Simulation summary

TiPt₄Se₈Te₂ (P3m1), neutral copper interstitial, 45 atoms/cell / PBEsol / mean density of states in a window of roughly ±0.4 eV centred on EF 0.388 states/eV per atom / M_tot per cell 0.000 Bohr magnetons / largest local spin magnetic moment μ_spin 0.000 Bohr magnetons